First-principles data

LDA gives Ga₈Ag₃Y₃ [C2/m, #12] a density of states within about 0.4 eV of the Fermi level of 0.293 states/eV per atom.
LDA gives a two-dimensional crystal of PtHf₃S₈ an ionization potential of 6.35 eV.
r2SCAN+D3(BJ) gives a sheet of SnTeS4 [C2/m] (1 layer) an ionization potential of 6.11 eV.
r2SCAN+D3(BJ)-ATM gives palladium incorporated on the vanadium sublattice in CrVO4-type VInO₄ (sublattice concentration 1/6) a net spin moment of the cell of 1 μB and a largest spin moment on one atom of 0.358 μB.
HSE06 predicts that the (1 1 1) facet of IrK₂Br₆ [Fm3̄m, #225] (5.9 Å slab) has a theoretical band gap of 0.00 eV.
rVV10 predicts that a two-dimensional crystal of BiSb₂GaSe₆ [Cm, #8] (1-layer-thick film) has a mean distance to the nearest neighbour of 2.674 Å, a height between the outermost atoms of 7.393 Å, a lattice constant a of 4.103 Å and a lattice constant b of 6.950 Å.
r²SCAN gives As substituting for S (site 5 of 6) in Zn4S3Te [Cm] (1 in 12) (remark: doubtful) a net spin moment of the cell of 0.341 μB and a largest spin moment on one atom of 0.103 μB.
r²SCAN predicts that the (101̄0) facet of Sn₄AuCo [R3̄m, #166] (7.7 Å slab) has a surface energy of 0.71 J/m2.
PBEsol+DMFT predicts that Co substituting for Sn in rock-salt SnSe [Fm-3m] (6.25% Co) has a largest lasting moment of a d shell in the paramagnet of 1.833 μB and a largest instantaneous moment of a d shell of 1.913 μB.
r2SCAN+SOC gives the (1 0 0) facet of Sn₂Au₂Sr [P2₁/m, #11] (9.5 Å slab) (remark: doubtful) a density of states within about 0.2 eV of the Fermi level of 0.496 states/eV per atom.
WC predicts that the (1 1 0) facet of AuLa₂Ge [Fm3̄m, #225] (10.5 Å slab) (remark: doubtful: it includes the strain energy of another functional's geometry) has a surface energy of 0.94 J/m2.
PBEsol gives ZrYB₄ [P6/mmm, #191] a density of states within about 0.4 eV of the Fermi level of 0.238 states/eV per atom.